Crystal; Space group; Case; Functional; Remark; Result
cubic Y2O3; Ia-3; Ge_Y–V_Y pair, charge -1, spin 1/2, on the Y site with 6 O at a mean 2.28 Å and the Y site with 6 O at a mean 2.28 Å, about C1 symmetry, nucleus: Ge with 4 O at 1.76 to 1.81 Å, part of the defect, 2.85 Å from the atom with the most spin; PBEsol on HSE06 geometries; "this charge is never the stable one; the isotropic part lacks core polarization"; "isotropic ⁷³Ge hyperfine constant 2.59 MHz; anisotropic ⁷³Ge hyperfine coupling constant b (A∥ = a + 2b) 0.07 MHz"
Ru2Al3; I4/mmm; Nb migration by the vacancy mechanism, starting from Nb on Ru's site and a vacancy of Ru, whose lowest pair has Nb moved to Al's site; RPBE on r2SCAN geometries; "the same calculation in r2SCAN missed its lab check; an upper bound"; activation energy for diffusion with a frozen-in vacancy concentration 2.75 eV
a-InGaO (In:Ga = 1:2); -; O atom (bonded to 3 Ga at 1.84 to 1.91 Å), defect-free, quenched sample 5; r2SCAN with semicore states; "such values missed their lab check; a learned potential made the glass"; ¹⁷O C_Q 6.22 MHz
monoclinic HfO2; -; Ca_Hf–Cu_i pair, charge 0, spin 1/2, about C1 symmetry, nucleus: O with 1 Cu at 1.94 Å and 3 Hf at 2.15 to 2.21 Å, 1.94 Å from the atom with the most spin; HSE06 hybrid DFT; -; "¹⁷O A-tensor eigenvalue of smallest magnitude -26.2 MHz; intermediate-magnitude principal value of the ¹⁷O hyperfine tensor -26.4 MHz; principal component of A(¹⁷O) with the largest absolute value -72.4 MHz; core-polarisation term of the isotropic ¹⁷O HFCC 12.1 MHz"
second transition state in the aqueous oxidation of the Si-Si bond of SiF3-SiH2PH2 (a cluster model of phosphorus-doped silicon) by HO2⁻; -; "3 further explicit waters, etchant at 1 mol/L, multistep oxidation; at this point: 2 Si-O bonds form, Si-Si breaks, O-O breaks and H transfer"; B3LYP-D4/C-PCM; -; "length of the Si–Si bond to the leaving group 2.445 Å; imaginary frequency (absolute value) 406 1/cm"
HCOOH* → COOH* + H* on Cp-precovered Ir(211) (1.6 Cp/nm²); -; 1.82 nm² cell; harmonic transition-state theory on rev-vdW-DF2; "this method missed its lab check on clean surfaces' barriers; any barrier to entering the layer is left out"; log10 of the reactive sticking coefficient at 300 °C, neglecting site blocking by the layer 0.0
a shorted capacitor of polar (Pca21) Hf0.5Zr0.5O2 (111) between Pt(111) electrodes; -; 6 cation planes thick, ordered alloy, fcc Pt strained to fit the film, abrupt single-domain model, polarization counted from cubic fluorite, with Si in place of all the outermost cations at its top interface; PBEsol on r2SCAN+rVV10 geometries; "not checked against measurements; an electrode reconstructed; rough, as the potential in the film isn't linear; such voltages were far off in lab checks, mostly with the wrong sign"; top-minus-bottom electron barrier asymmetry at D = 0, expressed as a voltage 0.53 V
surface reaction SiCl2CH2CHCH2_ads → CH2CHCH2_ads + SiCl2_ads at the Co/Si-terminated (110) surface of CoSi2; -; -; rev-vdW-DF2; -; "C-Si separation at the saddle point for the dissociating bond 2.74 Å; magnitude of the TS imaginary frequency with the slab atoms held fixed 44 1/cm; net Bader charge of the adsorbate at the transition state -1.27 e; ΔE_ZPE‡ for the forward reaction -0.04 eV"
the reaction Rh(MeCp)(chd)* → Rh(chd)* + (MeCp)* on Rh(111) precovered with 5.7 NH per nm²; -; 1.57 nm² cell, chd: 1,3-cyclohexadiene; rev-vdW-DF2; "the barrier may be far too high, as the path may not begin at the reactant's lowest pose; DFT didn't follow the whole path"; "Rh-C separation at the saddle point for the dissociating bond 2.95 Å; magnitude of the TS imaginary frequency with the slab atoms held fixed 56 1/cm; net Bader charge of the adsorbate at the transition state 0.06 e; ΔE_ZPE‡ for the forward reaction -0.03 eV"
intermediate in the aqueous cleavage of the Ge-O bond of Ge(GeH3)3-OGeH3 (a cluster model of germanium's native oxide) by HF; -; "3 further explicit waters, etchant at 1 mol/L, associative path; at this point: adduct"; ωB97M-V/SMD//B3LYP-D4; -; "Wiberg bond order between the central Ge and the leaving O 0.17; IAO net charge q(Ge) of the central atom 0.45 e; intrinsic atomic orbital (IAO) charge of the departing oxygen -0.84 e; new-bond Ge–F Wiberg index 0.45"
beta-Ga2O3; C2/m; Pb_Ga, on the Ga site with 6 O neighbours at a mean 2.00 Å, net spin 0 μB at charge +1 and 1 μB at charge 0; r2SCAN meta-GGA; "one charge is never the lowest (negative U); the host also self-traps holes; such values missed their lab check"; FWHM at 0 K of the luminescence from hole capture by a centre of charge 0 0.53 eV
antipolar orthorhombic ZrO2 (Pbca) with 3.12% N substitution on the anion sublattice and 1.56% compensating vacancies on the O sublattice; -; clamped to the polar phase's (111) plane at +2% biaxial strain, in its own lowest orientation, Zr32O61N2 cell; DFT (PBEsol); not checked against measurements; "smallest pseudocubic lattice constant 5.076 Å; length of the middle pseudocubic axis 5.135 Å; longest pseudocubic lattice parameter 5.283 Å"
reaction SiH2I2* → SiH2I* + I* on Si-terminated tetragonal MoSi2(112) precovered with 3.6 (Cp) per nm²; -; 1.65 nm² cell; rev-vdW-DF2; "not checked against measurements; the layer rearranges into a higher form than its reference, and a lower one may exist; the search may have missed a lower arrangement of the layer"; reaction energy with each species adsorbed separately 0.06 eV
S substituted for Si at the coincidence heterointerface between (110)-oriented tetragonal MoSi2 and (0001)-oriented β-Si3N4; -; substituting for Si 1.0 Å from the interface plane, one solute atom per 0.53 nm², matched at 3:1 surface cells, rotated by 29.9°, Si3N4 strained by 3.1% and 2.8%; r2SCAN meta-GGA; "not checked against measurements; an idealized interface, with no sites tried inside the Si3N4"; ΔE_seg from a substitutional site in bulk MoSi2 (negative = attractive) -1.45 eV
bare GaN(10-10); -; ordered monolayer of the phosphonic acid C11H25O4P (R-PO(OH)2 → RPO3H* + H*, R = 11-hydroxyundecyl, H* on a surface anion); rev-vdW-DF2; "this kind of calculation missed its lab check; at one density or more, protons moved, so the layer isn't quite the equation's product"; packing density with the lowest energy per molecule among 2.43, 3.04 and 4.06 3.04 molecules/nm²
reaction Al(CH3)3* → Al(CH3)2* + CH3* on Al/Sc-terminated Al3Sc(111) precovered with 8.6 CH3 per nm²; -; 1.16 nm² cell; optB88-vdW//rev-vdW-DF2; "the same calculation in rev-vdW-DF2 missed its lab check on clean surfaces' barriers; the barrier may be too high, as the path starts above the reactants' lowest state"; "E_a from the adsorbed reactant 2.14 eV; reverse activation barrier from the separately adsorbed products 0.89 eV; transition-state energy relative to the gas-phase reactant 1.36 eV"
cubic CoSi; P2_13; free-standing (100) slab, 3.07 nm thick,, 56 atomic layers, both faces Co/Si-terminated and cut 1.32 Å above the next Co/Si layer, 300 K, current along the less conductive in-plane <100> axis, by projection on atomic spheres; r2SCAN meta-GGA; "magnetic here, unlike the bulk, perhaps spuriously; functionals differ widely on its moments"; "relative contribution of atomic layer 43 from the top (cobalt) to the ballistic conductance 4.3 %; relative contribution of atomic layer 44 from the top (silicon) to the ballistic conductance 0.2 %; relative contribution of atomic layer 45 from the top (silicon) to the ballistic conductance 0.4 %; relative contribution of atomic layer 46 from the top (cobalt) to the ballistic conductance 5.6 %; relative contribution of atomic layer 47 from the top (cobalt) to the ballistic conductance 7.4 %; relative contribution of atomic layer 48 from the top (silicon) to the ballistic conductance 0.4 %"
hydrogen interstitial (H_i) in a-In-Hf-Zn-O with In:Hf:Zn = 3:1:2; -; 145-atom sample no. 2; r2SCAN + transition-state theory; "a learned potential made the glass; the activation energy is too high, to judge by measurements on In-Ga-Zn oxides"; "diffusion activation energy of the defect (charge state +1, 100–400 °C) 1.06 eV; log10 D_0 (cm²/s), q = +1, 100–400 °C -1.3"
amorphous In-Ga-Zn oxide (In:Ga:Zn = 2:3:1); -; "In atom (bonded to 6 O; to 4 O without the defect; 2.61 Å from the defect) at interstitial H (charge +1; as a hydroxyl; nearest metals Ga at 2.5 Å, In at 2.6 Å, Zn at 2.7 Å, In at 2.8 Å and Ga at 2.8 Å)"; r2SCAN meta-GGA; "such values missed their lab check, which had only other elements; a learned potential made the glass"; "C_Q(¹¹⁵In) -264 MHz; quadrupolar asymmetry 0.48"
BSG (Si30B8O72, B:Si = 4:15); -; one CO2 molecule, at one cell's bottleneck, in a ring of 6 Si, 2 B and 8 O atoms, centred 1.98 Å from the nearest atom of the undisturbed glass, closest contact C to O 2.32 Å, at the transition state; r2SCAN+rVV10; the glass is a bond-switching model; "harmonic wavenumber ν̃ of the highest-frequency guest mode in a rigid glass matrix 2410 1/cm; harmonic wavenumber ν̃ of the 2nd highest guest mode in a rigid glass matrix 1350 1/cm; 3rd highest harmonic vibrational wavenumber of the guest in the rigid glass 640 1/cm; ω_harm of the guest (4th highest mode, fixed host) 590 1/cm; ω_harm of the guest (5th highest mode, fixed host) 260 1/cm; ω_harm of the guest (6th highest mode, fixed host) 230 1/cm"
(001)-(2×1) surface of Ge, clean away from the reaction site; -; "reaction BCl* → B* + Cl* (decomposition of an adsorbed fragment; the group's Cl moves to a surface Ge atom that is bonded to its site) bridging neighbouring atoms of two dimers in one row (Ge and Ge), 2.56 nm² cell"; rev-vdW-DF2//r2SCAN+rVV10; "not checked against measurements; the reference surface relaxed to a lower form; the surface rearranged as it relaxed"; reaction energy (ΔE_rxn) 0.61 eV
cubic Ta; Im-3m; vacancy-trapped nitrogen; RPBE on rescaled r2SCAN geometries; not checked against measurements; "log10 of the vacancy concentration per host atom required to trap 50% of the N at 100 °C -4.9; log10 of the vacancy concentration per host atom required to trap 50% of the N at 400 °C -3.1; log10 of the vacancy concentration per host atom required to trap 50% of the N at 800 °C -2.3"
SiH4* dissociation to SiH3* + H* on F/Mo(321) with 10.8 F atoms/nm²; -; 1.11 nm² cell; harmonic transition-state theory on rev-vdW-DF2; "this method missed its lab check on clean surfaces' barriers; the layer rearranges into a higher form than its reference, and a lower one may exist; the saddle has no imaginary mode on a rigid slab"; log10 of the site-normalized backward rate constant in s⁻¹ at unit coverages, 300 °C 9.0
Al(CH3)2 on Al3Ti(110) with Al termination and an F precoverage of 15.0 per nm²; -; 1.4 nm² cell; rev-vdW-DF2; "the surface itself rearranges; the layer has a lower arrangement that the search missed; may include a further rebuilding of the surface"; "net charge of the adsorbed species by Bader analysis 0.93 e; ΔΦ_ads -0.05 eV; highest harmonic vibrational frequency of the adsorbate 3013 1/cm"
reaction SiH3CH3* → SiH2CH3* + H* on Si-terminated IrSi(011) (axes b < a < c) precovered with 7.6 Si per nm²; -; 1.57 nm² cell; optB88-vdW//rev-vdW-DF2; not checked against measurements; reaction energy with each species adsorbed separately -0.91 eV
second intermediate in the aqueous cleavage of the Si-O bond of SiF3-OHf(OH)3 (a cluster model of a silicate of Hf) by acid hydrolysis with H3O⁺; -; "3 further explicit waters, etchant at 1 mol/L, associative path; at this point: adduct"; B3LYP-D4/C-PCM; -; distance between the central Si and the leaving O 1.797 Å
amorphous multicomponent oxide with In, Ga and Zn cations in a mole ratio of 4:1:1; -; "O atom (bonded to 3 In; to 4 In without the defect; 3.64 Å from the defect) at an O vacancy holding one H (charge -1; as H on metal; the missing O was bonded to 4 In; nearest metals In at 1.6 Å, In at 2.0 Å, In at 2.3 Å, In at 2.7 Å and In at 3.8 Å)"; HSE06 on r2SCAN geometries; "such values missed their lab check; a learned potential made the glass; it may ionize in a larger cell; metals trap two of the electrons, and in HSE06 such forms are almost never as stable as charge +1; the sign means little, as η is near 1"; ¹⁷O C_Q 4.06 MHz
baddeleyite (ZrO2); -; Ti_Zr, net spin 2 μB at charge +2 and 1 μB at charge +1; HISS; "the same atoms are lower as another defect; such values missed their lab check"; "energy of the effective phonon mode at charge +2, 1D configuration coordinate for the +2/+1 transition 35 meV; Franck–Condon energy E_FC in final charge state +1, from the ground-state geometry of initial charge state +2 1.44 eV; electron–phonon coupling strength (Huang–Rhys factor) in charge state +1, from the geometry of charge state +2 35; energy of the effective phonon mode at charge +1, 1D configuration coordinate for the +2/+1 transition 37 meV; photoluminescence linewidth at 0 K for recombination of a conduction-band electron with the defect in charge state +2 0.59 eV"
F on O's site in amorphous In-Ga oxide (In:Ga = 3:1); -; at an O site originally bonded to Ga at 1.85 Å, In at 2.17 Å, In at 2.31 Å, In at 2.32 Å, Fermi level at the conduction band minimum, against ½F2 and ½O2; DD-PBE0; "a learned potential made the glass; not checked against measurements; one site in one model"; ΔE_f (charge +1) -0.48 eV
Ga vacancy near the SiO2 interface on both polar faces of Al0.25Ga0.75N; -; 5.8 Å into the Al0.25Ga0.75N from interface 1, the metal face, (0001), of Al0.25Ga0.75N against SiO2, at a site bonded to 4 N; r2SCAN meta-GGA; "one site in one model; a metastable level in HSE06; a broken-symmetry spin state; the same calculation in HSE06 missed its lab check"; (+1/0) charge transition level above the VBM of Al0.25Ga0.75N 0.14 eV
O vacancy with added N near the Al2O3/GaN(0001) interface; -; 0.8 Å into the amorphous Al2O3 from interface 1, the Ga face, (0001), of GaN against Al2O3; HSE06 hybrid DFT; "one site in one model; a lower structure may be missing; not checked against measurements"; "energy gain upon attaching an isolated nitrogen atom with the electron chemical potential at the VBM of GaN 1.97 eV; binding energy relative to an isolated N atom with the Fermi level at midgap of GaN (positive = bound) 4.48 eV"
a-InZnO (In:Zn = 5:1); -; "O atom (of a hydroxyl; neighbours In at 2.18 Å (which has 6 O), In at 2.19 Å (5 O), In at 2.32 Å (6 O); H at 0.983 Å; 0.98 Å from the defect) at interstitial H (charge +1; as a hydroxyl; nearest metals Zn at 2.3 Å, In at 2.4 Å, In at 2.4 Å, In at 2.6 Å and In at 3.7 Å), 1 eV broadening, energy scale calibrated to ZnO's measured peak"; r2SCAN with half a core hole; "such values missed their lab check; a learned potential made the glass"; "photon energy at which the O K-edge absorption cross section first reaches 0.25 Mb 533.11 eV; O K-edge absorption centroid position in the 528–548 eV window 540.05 eV; X-ray absorption peak energy E_p (O K edge, 1st of 2 peaks) 535.4 eV; energy of the 2nd of 2 maxima in the oxygen K-edge X-ray absorption spectrum 541.1 eV"